filled skutterudite Fe4PrAs12 / r2SCAN / electrons per atom (filled shells, Pr 5d) 2.3 / electrons per atom (filled shells, Fe 3d) 7.0 / band centre from the Fermi level (filled shells, Fe 3d) -1.37 eV / electrons per atom (filled shells, As 4s) 1.7 / band centre from the Fermi level (filled shells, As 4s) -10.83 eV / electrons per atom (filled shells, As 4p) 3.4
orthorhombic In2IrZr [Cmcm, no. 63] / r2SCAN / electrons per atom (filled shells, In 5p) 2.2 / band centre from the Fermi level (filled shells, In 5p) -3.45 eV
triclinic BaAgS2O8 [P-1, no. 2] / r2SCAN / electrons per atom (filled shells, O 2p) 4.9 / band centre from the valence band top (filled shells, O 2p) -3.19 eV
orthorhombic MoTa2Si6 [C222, no. 21] / r2SCAN / electrons per atom (filled shells, Ta 5d) 4.5 / band centre from the Fermi level (filled shells, Ta 5d) -3.22 eV / electrons per atom (filled shells, Mo 4d) 5.6 / band centre from the Fermi level (filled shells, Mo 4d) -3.19 eV / electrons per atom (filled shells, Si 3p) 2.7 / band centre from the Fermi level (filled shells, Si 3p) -4.80 eV
KRuRhAs2 [I-4m2] / r2SCAN / electrons per atom (filled shells, As 4s) 1.7 / band centre from the Fermi level (filled shells, As 4s) -11.40 eV / electrons per atom (filled shells, As 4p) 3.5 / band centre from the Fermi level (filled shells, As 4p) -3.69 eV
triclinic Al2MgTe2Se2 [P1, no. 1] / r2SCAN+rVV10 / electrons per atom (filled shells, Al 3p) 1.8 / electrons per atom (filled shells, Te 5s) 1.7 / band centre from the valence band top (filled shells, Te 5s) -10.45 eV / electrons per atom (filled shells, Te 5p) 4.6 / band centre from the valence band top (filled shells, Te 5p) -1.74 eV / electrons per atom (filled shells, Se 4p) 4.8
LiDyW2O8 [P2/c] / r2SCAN / electrons per atom (filled shells, Dy 5d) 1.1 / band centre from the valence band top (filled shells, Dy 5d) -2.93 eV / electrons per atom (filled shells, W 5d) 3.0 / band centre from the valence band top (filled shells, W 5d) -3.87 eV / electrons per atom (filled shells, O 2p) 4.8 / band centre from the valence band top (filled shells, O 2p) -2.13 eV
orthorhombic Rh5V3 [Amm2, no. 38] / r2SCAN / electrons per atom (filled shells, V 3d) 3.8 / band centre from the Fermi level (filled shells, V 3d) -1.96 eV / electrons per atom (filled shells, Rh 4d) 8.2 / band centre from the Fermi level (filled shells, Rh 4d) -3.16 eV
orthorhombic Ga10NiPr3 [Pmmm, no. 47] / r2SCAN / electrons per atom (filled shells, Ga 4p) 2.2 / band centre from the Fermi level (filled shells, Ga 4p) -3.27 eV
hexagonal NbScC2 [P63/mmc, no. 194] / r2SCAN / electrons per atom (filled shells, Sc 3d) 1.9 / electrons per atom (filled shells, Nb 4d) 3.8 / electrons per atom (filled shells, C 2p) 3.2 / band centre from the Fermi level (filled shells, C 2p) -2.98 eV
tetragonal Pd3RuY2Si4 [P-4m2, no. 115] / r2SCAN / electrons per atom (filled shells, Si 3p) 2.9 / band centre from the Fermi level (filled shells, Si 3p) -3.83 eV
monoclinic VAgSrO4 [P21/m, no. 11] / r2SCAN / electrons per atom (filled shells, Ag 4d) 9.9 / band centre from the valence band top (filled shells, Ag 4d) -1.53 eV / electrons per atom (filled shells, V 3d) 3.0 / band centre from the valence band top (filled shells, V 3d) -3.71 eV / electrons per atom (filled shells, O 2p) 4.9 / band centre from the valence band top (filled shells, O 2p) -2.65 eV
tetragonal Co14La2B [P42/mnm, no. 136] / r2SCAN / electrons per atom (filled shells, La 5d) 2.6 / band centre from the Fermi level (filled shells, La 5d) -2.73 eV / electrons per atom (filled shells, La 4f) 0.2 / band centre from the Fermi level (filled shells, La 4f) -1.88 eV / electrons per atom (filled shells, Co 3d) 7.7 / band centre from the Fermi level (filled shells, Co 3d) -2.75 eV
hexagonal Co19Nd5B6 [P6/mmm, no. 191] / r2SCAN / electrons per atom (filled shells, Nd 5d) 2.5 / band centre from the Fermi level (filled shells, Nd 5d) -2.85 eV / electrons per atom (filled shells, Co 3d) 7.8 / band centre from the Fermi level (filled shells, Co 3d) -2.36 eV / electrons per atom (filled shells, B 2p) 2.6 / band centre from the Fermi level (filled shells, B 2p) -3.92 eV
tetragonal GaZn4Au3La2 [P-4m2, no. 115] / r2SCAN / electrons per atom (filled shells, La 5d) 2.4 / band centre from the Fermi level (filled shells, La 5d) -2.39 eV / electrons per atom (filled shells, La 4f) 0.2 / band centre from the Fermi level (filled shells, La 4f) -1.79 eV / electrons per atom (filled shells, Au 5d) 9.7 / band centre from the Fermi level (filled shells, Au 5d) -4.98 eV
monoclinic RuCoLa3 [P21/m, no. 11] / r2SCAN / electrons per atom (filled shells, Ru 4d) 7.4 / band centre from the Fermi level (filled shells, Ru 4d) -1.93 eV
Ti2CrPt2CuAl2 [P-4m2] / r2SCAN / electrons per atom (filled shells, Ti 3d) 2.9 / band centre from the Fermi level (filled shells, Ti 3d) -2.54 eV / electrons per atom (filled shells, Cr 3d) 5.4 / band centre from the Fermi level (filled shells, Cr 3d) -1.21 eV / electrons per atom (filled shells, Pt 5d) 8.9 / band centre from the Fermi level (filled shells, Pt 5d) -4.75 eV
trigonal Al2Au3NiZr2 [P3m1, no. 156] / r2SCAN / electrons per atom (filled shells, Al 3p) 2.6 / band centre from the Fermi level (filled shells, Al 3p) -3.50 eV
orthorhombic Ga3RuLa4 [Pmm2, no. 25] / r2SCAN / electrons per atom (filled shells, Ga 4s) 1.1 / band centre from the Fermi level (filled shells, Ga 4s) -5.97 eV / electrons per atom (filled shells, Ga 4p) 2.1 / band centre from the Fermi level (filled shells, Ga 4p) -1.57 eV
Y2Pd4In3 [Cmce] / r2SCAN / electrons per atom (filled shells, In 5p) 2.2 / band centre from the Fermi level (filled shells, In 5p) -2.92 eV
rhombohedral MgSrTl2Cl6 [R-3, no. 148] / r2SCAN+rVV10 / electrons per atom (filled shells, Tl 6s) 2.0 / band centre from the valence band top (filled shells, Tl 6s) -2.75 eV / electrons per atom (filled shells, Tl 6p) 0.7 / electrons per atom (filled shells, Cl 3p) 5.7 / band centre from the valence band top (filled shells, Cl 3p) -1.54 eV
orthorhombic AlGaSe3 [Cmc21, no. 36] / r2SCAN+rVV10 / electrons per atom (filled shells, Ga 4s) 1.0 / band centre from the valence band top (filled shells, Ga 4s) -6.93 eV / electrons per atom (filled shells, Ga 4p) 1.7 / electrons per atom (filled shells, Al 3p) 1.7 / electrons per atom (filled shells, Se 4p) 4.5 / band centre from the valence band top (filled shells, Se 4p) -2.41 eV
orthorhombic MgBa2S3 [Pnma, no. 62] / r2SCAN+rVV10 / electrons per atom (filled shells, Ba 5p) 6.0 / band centre from the valence band top (filled shells, Ba 5p) -11.70 eV / electrons per atom (filled shells, S 3p) 5.5 / band centre from the valence band top (filled shells, S 3p) -1.17 eV
orthorhombic AlZnNb [Amm2, no. 38] / r2SCAN / electrons per atom (filled shells, Nb 4d) 4.6 / band centre from the Fermi level (filled shells, Nb 4d) -1.75 eV / electrons per atom (filled shells, Zn 3d) 9.9 / band centre from the Fermi level (filled shells, Zn 3d) -7.64 eV / electrons per atom (filled shells, Al 3p) 2.6 / band centre from the Fermi level (filled shells, Al 3p) -3.67 eV